ordered Mg$_2$RhSn$_{0.5}$Ge$_{0.5}$(11$\bar{2}$0) slab (P$\bar{6}$m2), film thickness 8.8 Å / DFT-PBEsol / specific surface energy: 1.13 J/m²
Li$_5$NbO$_5$ (C2/c) / DFT-HSE06 / calculated width of the largest electronic gap close to E$_F$: 5.593 eV / calculated energy of the lowest unoccupied state relative to the highest occupied state: 5.593 eV
orthorhombic CuLa$_2$O$_4$, $\mathrm{S_{O}}$ defect (6-fold site), sublattice concentration 1/16 / DFT-HSE06 (remark: doubtful: it includes the strain energy of another functional's geometry) / ΔE$_{sub}$: 3.06 eV
BBiCaS$_4$ (C2/m), ultrathin sheet, 1 layer thick / DFT (LDA) / ionization energy: 6.27 eV
WRh5 (P-62m), (10-10) surface, 12.2 Å film / DFT-r2SCAN / specific surface energy: 2.81 J/m²
SnSiGe2 (Imm2), (110) surface, 3.9 Å film, hydrogen-capped / vdW-DF / ionization energy: 5.81 eV
FeSiY (P4/nmm) / rev-vdW-DF2 (remark: doubtful: it includes the strain energy of another functional's geometry) / E$_f$: -0.68 eV/atom
Ge$_3$P$_4$ (P$\bar{4}$3m), $\mathrm{In_{Ge}}$ defect, sublattice concentration 1/24 / vdW-DF-C09 (remark: doubtful: it includes the strain energy of another functional's geometry) / ΔE$_{sub}$: 0.55 eV
ordered SnSi$_{2.5}$Ge$_{2.5}$C (P1), neutral $\mathrm{Ge_{Sn}}$ defect (next to 4 Ge), 28-site supercell, all Δμ = 0 relative to the elemental phases / DFT-HSE06 (remark: doubtful: it includes the strain energy of another functional's geometry) / energy of formation: -0.61 eV
ClF$_6$K (R$\bar{3}$) / PET-MAD-S 1.6+D3(BJ) (machine-learned potential) / elastic constant C$_{44}$: 11.30 GPa / isotropic Poisson ratio (VRH): 0.233 / longitudinal sound velocity v$_l$ (polycrystalline): 3.827 km s⁻¹ / transverse elastic wave velocity in the polycrystal: 2.259 km s⁻¹ / elastic Debye temperature θ$_D$: 312.9 K
N$_3$Y$_2$Zr(10$\bar{1}$0) slab (P$\bar{3}$m1), film thickness 11.6 Å / r²SCAN+SOC / WF: 3.44 eV
AlMgScY (F$\bar{4}$3m) / vdW-DF3-opt2 (remark: doubtful: it includes the strain energy of another functional's geometry) / E$_f$: -0.29 eV/atom
CaGa$_2$O$_7$P$_2$ (R32) / DFT-r2SCAN / conduction-band effective mass: 1.08 mₑ
Na3TaS4 (I-42m), (100) surface, 15.4 Å film / DFT-HSE06 / ionization energy: 6.11 eV
Au$_2$Nb (P6/mmm), $\mathrm{Zr_{Nb}}$ defect, sublattice concentration 1/9 / DFT-HSE06 / DOS within ~0.4 eV of E$_F$: 0.264 states/eV per atom
BiInSb$_2$Te$_6$ (P1), neutral $\mathrm{v_{Te}}$ defect (site 3 of 6), simulation box of 30 atoms / r²SCAN+D3(BJ) / calculated energy of the lowest unoccupied state relative to the highest occupied state: 0.000 eV
CGe$_2$Mo$_2$Y$_2$ (C2/m) / MS-B86bl / DOS within ~0.2 eV of E$_F$: 0.267 states/eV per atom
InGaP2 (R-3m), neutral In vacancy, 32-atom cell / r²SCAN+D3(BJ) (remark: doubtful: the moment doesn't fit the electron count, so bands are partly filled on this k-mesh) / total spin moment m$_s$ of the cell: 0.556 μB / maximum local spin moment: 0.068 μB
Cl$_6$MnSnTl$_2$(11$\bar{2}$0) slab (R$\bar{3}$), film thickness 11.1 Å / DFT-HSE06 (remark: not the ground state; doubtful: it includes the strain energy of another functional's geometry) / specific surface energy: 0.07 J/m²
stannite Cu2HgGeS4 (I-42m), Ni substituting for Hg, 1 in 4 / DFT (LDA) (remark: doubtful: it includes the strain energy of another functional's geometry) / ΔE$_{sub}$: 0.26 eV
AlNi$_5$ (P$\bar{6}$2m), $\mathrm{Hg_{Al}}$ defect, sublattice concentration 1/6 / DFT-r2SCAN (remark: doubtful) / total spin moment m$_s$ of the cell: 14.52 μB
BiO$_3$Y(0001) slab (R$\bar{3}$), film thickness 19.7 Å / DFT-PBEsol / specific surface energy: 1.08 J/m²
ordered Sr$_{0.5}$Ca$_{0.5}$CuAs(11$\bar{2}$0) slab (P$\bar{3}$m1), film thickness 8.3 Å / DFT-HSE06 / calculated direct gap E$_g$,dir: 1.108 eV
Nb$_7$RuTa (Imm2) / PET-OMat-S (machine-learned potential) / transverse elastic wave velocity in the polycrystal: 2.011 km s⁻¹ / elastic Debye temperature θ$_D$: 259.9 K
MgRh2Al (P4/mmm), (110) surface, 10.6 Å film / r²SCAN+SOC / specific surface energy: 2.02 J/m²
MgYHgTl (F-43m), (110) surface, 10.2 Å film / DFT-PBEsol / WF: 3.96 eV
O$_8$W$_2$Zr, $\mathrm{As_{O}}$ defect (1-fold site) in a sheet, sublattice concentration 1/24 / optPBE-vdW / total spin moment m$_s$ of the cell: 1 μB / maximum local spin moment: 0.338 μB
MgMnSi (P4/nmm) / DFT-PBEsol / unit-cell parameter a: 3.785 angstrom / c-axis lattice parameter: 6.328 angstrom / mass density: 3.932 g/cc / mean nearest-neighbour (NN) spacing: 2.499 angstrom / smallest interatomic separation: 2.363 angstrom
FeHfMnSi$_2$(100) slab (I$\bar{4}$m2), film thickness 7.4 Å / DFT-PBEsol / specific surface energy: 2.65 J/m²
PtPdIn (C2/m), neutral Pt vacancy (next to 4 In, 6 Pd and 2 Pt), 36-atom cell, from the pure elements / DFT-PBEsol / energy of formation: 0.93 eV
Li2SrSe2 (P-3m1), (11-20) surface, 12.9 Å film / SG4 / specific surface energy: 0.57 J/m²
ordered Mg$_{0.25}$Cd$_{0.75}$S$_{0.5}$Se$_{0.5}$(11$\bar{2}$0) slab (R3m), film thickness 4.2 Å / DFT-r2SCAN / CBM depth below vacuum: 3.55 eV